Computed values

1. Ta₂N(0001)/GaS(0001) interface: r2SCAN+rVV10 (remark: this method failed a lab check: work of separation) work of separation 2.07 J/m²
2. AlCr on amorphous Al2O3: r2SCAN (remark: a learned potential made the glass) work function of the parted electrode 4.224 eV, unrelaxed work of separation 1.510 J/m²
3. Ho₂O₃(100)/triclinic HfZrO₄(001) [baddeleyite (001)] junction: r2SCAN+rVV10 with HSE06 band edges (remark: 4f levels left out) valence offset (film less substrate) 0.75 eV, conduction offset (film less substrate) 0.92 eV
4. Re₃Os–ZrO₂ interface: r2SCAN (remark: a learned potential made the glass; this method failed a lab check: effective work function on HfO₂) effective work function 4.352 eV